Simulation summary

Mg5In2Ga (I4/mmm); r2SCAN; a 4.473 Å; lattice parameter c 17.14 Å; theoretical density 4.076 g/cm3; average nearest-neighbor distance 3.057 Å; smallest interatomic separation 3.032 Å
Ni3AgAl4(11-20) surface (R3m, #160), 4.1 Å film; PBEsol (remark: doubtful: the cells may differ in a second way, such as a distortion that only some of them made, so their differences needn't come from the stated change); DOS within ~0.2 eV of EF 0.892 states/eV per atom; spin polarisation of the electronic states near the Fermi level -40.40 %; maximum site-projected spin moment 0.787 μB
GaB4As5 (Imm2, #44); PBEsol (remark: doubtful: the gap is so narrow that the bands may be inverted); electron effective mass 0.28 m0
CdGa2SiO6 (P-3m1), neutral Cd-on-Ga antisite, 40-atom cell; r2SCAN (remark: doubtful); total magnetization of the cell 1 μB
InSb (P3m1), As substituting for In, 1 in 18; r2SCAN; total magnetization of the cell 0.002 μB; maximum site-projected spin moment 0.000 μB
NiAl7 (Fm-3m, #225), neutral vacant Al site (Va_Al) (next to 10 Al and 2 Ni), 64-atom cell; HSE12 (remark: doubtful); DOS within ~0.4 eV of EF 0.365 states/eV per atom
LaAuAl3Ga3 (P4mm); PET-OMAD-S (machine-learned potential); volume per atom 19.4 Å^3/atom
La2RhBi4 (P-4m2, #115), neutral La self-interstitial (La_i), 28-atom cell; HSEsol; DOS within ~0.4 eV of EF 0.443 states/eV per atom
ZrTaPtGe2 (Cm, #8); SevenNet-0 (machine-learned potential); θD from elastic constants 172.6 K
La6SbTe3S2 (C2/m), (010) surface, 6.5 Å film; PBEsol; calculated E_gap 0.00 eV
Sc3In2Al (P4/mmm, #123); mBEEF; DOS within ~0.4 eV of EF 0.756 states/eV per atom
cubic Hf3N4 (I-43d), Cr substituting for Hf, 1 in 12; LDA; total magnetization of the cell 1.999 μB; maximum site-projected spin moment 1.831 μB
Sr2MoWO8 (I-4m2); HSE12s; calculated E_gap 5.96 eV
BaIrGa2 (P63/mmc), (10-10) surface, 7.4 Å film; vdW-DF-cx (remark: doubtful: it includes the strain energy of another functional's geometry); surface formation energy 1.21 J m-2
AgInZrTe3 (P-1), P substituting for Te (3-fold site), 1 in 18; PBEsol; a 4.055 Å; unit-cell parameter b 8.610 Å; lattice parameter c 9.911 Å; average distance from the dopant site to its 3 nearest neighbors 2.536 Å; ΔV_atom/V_atom -1.755 %
Au2Ag(0 0 1) surface (I4/mmm, #139), 18.4 Å film; EAM (force field); surface formation energy 1.33 J m-2
Hf2ZrCo4Si4 (Immm, #71), neutral Si-on-Co antisite defect (Si_Co), 33-atom cell, from the pure elements; HSE06 (remark: doubtful: it includes the strain energy of another functional's geometry); E_f -0.22 eV
PtSbSe(11-20) surface (P3m1, #156), 3.9 Å film; r2SCAN (remark: doubtful); DOS within ~0.2 eV of EF 0.778 states/eV per atom
Ba2CaRuFe2O9 (P-3m1, #164); HSEsol; calculated E_gap 0.00 eV
ordered Ga0.2Al0.8N (Cm, #8), neutral vacant N site (Va_N) (site 2 of 5), 50-atom cell; HSE06; calculated max. energy gap near EF 2.756 eV; calculated ε(lowest unoccupied) − ε(highest occupied) 0.877 eV; total magnetization of the cell 1 μB; maximum site-projected spin moment 0.071 μB
ordered Mg0.25Zn0.75Te(11-20) surface (P3m1, #156), 10.8 Å film; GAM; electron affinity 3.31 eV
Ti3Ga(1 1 1) surface (Pm-3m, #221), 6.9 Å film; PBEsol; work function φ 4.26 eV
Ag2GeS3 (Cc, #9); HSEsol; electron effective mass 0.18 m0
MnS2O6F2 (P-3), neutral Cu interstitial, 33-atom cell; r²SCAN+rVV10; maximum change in position of a host atom 2.322 Å
InAlAsSb (P3m1), (11-20) surface, 10.8 Å film; HSE06; average nearest-neighbor distance 2.577 Å; slab thickness between the outermost nuclei 9.750 Å; smallest interatomic separation 2.402 Å
Sr6HfO8 (Fm-3m, #225); LDA; calculated E_gap 3.47 eV
Ca2MgS3(10-10) surface (P-3m1, #164), 10.1 Å film; PBEsol+D3(BJ); ionization energy 5.12 eV
Ni6Cu3Sn2Sb (P-3m1, #164); PBEsol (remark: without LO-TO splitting); highest phonon wavenumber at q = 0 (without LO–TO splitting) 230 cm⁻¹
anatase TiO2 (I41/amd), (110) surface, 6.7 Å film; LAK (remark: doubtful: it includes the strain energy of another functional's geometry); surface formation energy 1.66 J m-2 [measured: TiO2 (anatase, I41/amd): mean surface energy = 0.7 J/m²]
A15 Mo(0 0 1) surface, 8.1 Å film; r²SCAN+SOC (remark: doubtful); DOS within ~0.2 eV of EF 0.835 states/eV per atom
Zr6AlC4 (P2_1/m, #11); BLYP; DOS within ~0.4 eV of EF 0.377 states/eV per atom
WPt3(1 0 0) surface (Pmmn, #59), 9.1 Å film; MS-B86bl; calculated E_gap 0.00 eV